{"formula": "bare TiN(100) surface", "case": "tetrakis(dimethylamido)zirconium adsorbed on a full inhibitor layer of butanethiol (bound by BuSH → C4H9S* + ½ H2; 5.6 per nm²), less one molecule per cell,, 1.78 nm² surface unit cell", "xc": "transition-state theory on optB88-vdW//r2SCAN+rVV10", "remark": "not checked against measurements; its electronic state is in doubt; the reference layer relaxed to a lower form; with estimated vibrations", "log10 of the rate constant of molecular desorption in s⁻¹ (150 °C)": 10.3, "log10 of the rate constant of molecular desorption in s⁻¹ (250 °C)": 12.0, "log10 of the rate constant of molecular desorption in s⁻¹ (350 °C)": 13.1}
{"formula": "reconstructed fluorinated monoclinic ZrO2(-111) surface bearing F, after adsorption of 1.5 HF/nm²", "case": "surface unit cell of 1.33 nm²", "xc": "r2SCAN+rVV10", "mean Bader charge before the modification (surface O bonded to 1 H of the added atoms) [e]": -1.27, "mean Bader charge after the modification (surface O bonded to 1 H of the added atoms) [e]": -1.32, "mean length of the intact back bonds to Zr before the modification (surface O bonded to 1 H of the added atoms) [Å]": 2.093, "mean length of the intact back bonds to Zr after the modification (surface O bonded to 1 H of the added atoms) [Å]": 2.243}
{"formula": "IGZO (InGaZnO4)", "sg": "P2/m", "case": "Ga vacancy (VGa), Ga and Zn ordered in rows, charge -3, atom: Ga with 5 O at 1.86 to 2.02 Å, 3.0 Å from the defect", "xc": "r2SCAN ΔSCF", "remark": "such values missed their lab check, which had only other elements", "core-level Ga 2p binding-energy shift (relative to the perfect crystal) [eV]": -1.42, "initial-state part of the Ga 2p shift (relative to the perfect crystal) [eV]": -1.42, "final-state (screening) part of the Ga 2p shift (relative to the perfect crystal) [eV]": 0.00}
{"formula": "wurtzite Al0.75Sc0.25N with 4.17% In on the cation sublattice", "case": "fully relaxed, single Al34Sc12In2N48 SQS", "xc": "r2SCAN", "remark": "the same calculation in r2SCAN+rVV10 missed its lab check", "optical permittivity perpendicular to c": 4.86, "optical permittivity along c": 5.08}
{"formula": "amorphous ternary oxide containing indium and zinc in a mole ratio of 1 to 3", "case": "O atom (bonded to 4 Zn; 2.65 Å from the defect) at interstitial H (charge -1; as a hydroxyl; nearest metals Zn at 2.2 Å, In at 2.4 Å, Zn at 2.5 Å, In at 2.6 Å and Zn at 2.6 Å)", "xc": "r2SCAN", "remark": "not checked against measurements; a learned potential made the glass; it may ionize in a larger cell; metals trap two of the electrons, and in HSE06 such forms are almost never as stable as charge +1; includes a lasting rearrangement of the glass; without the cell's charged background, about 0.2 eV higher per unit of positive charge; with the core hole its sign may differ", "initial-state O 1s binding-energy shift (relative to its element's mean in the defect-free film) [eV]": 0.10, "initial-state O 1s binding-energy shift (relative to the same atom without the defect) [eV]": 0.36}
{"formula": "isolated neutral Mo–Rh atom pair", "case": "lowest-lying state found, central collision (b = 0), energy in the centre-of-mass frame", "xc": "scalar-relativistic r2SCAN", "remark": "not checked against measurements", "distance of closest approach (at 1 eV) [Å]": 1.721, "distance of closest approach (at 3 eV) [Å]": 1.653, "distance of closest approach (at 10 eV) [Å]": 1.517, "distance of closest approach (at 30 eV) [Å]": 1.344, "distance of closest approach (at 100 eV) [Å]": 1.120, "distance of closest approach (at 300 eV) [Å]": 0.908}
{"formula": "Ti(OH)3-NH2 + HF2⁻ reaction in water (Ti–N cleavage, cluster model of an oxidized Ti nitride surface)", "case": "3 additional explicit water molecules, 1 M etchant, pathway in which the metal first binds the incoming group", "xc": "B3LYP-D4/C-PCM", "remark": "this method missed its lab check; the metal has fewer neighbors than in many solids, so may react far more easily than its film; the metal may hold too few waters; ωB97M-V's barriers on metals are below measured ones", "Gibbs energy rise at 25 °C (between the two points that set ωB97M-V's barrier) [kJ/mol]": 27.2}
{"formula": "Co substituting for Si at the coincidence interface of B20 CoSi(001) with N-terminated TiN(111)", "case": "antisite areal density 1/1.15 nm⁻², 6:15 coincidence-site supercell, twisted by 0°, with 1.5% and -2.4% strain on TiN", "xc": "r2SCAN", "remark": "not checked against measurements; an idealized interface, with no sites tried inside the TiN; the host has moments that may be an artifact; the interface was relaxed in a higher electronic state", "free-surface segregation energy from a substitutional site in bulk CoSi (negative if bound) (antisite atom on the CoSi fracture surface) [eV]": -0.40}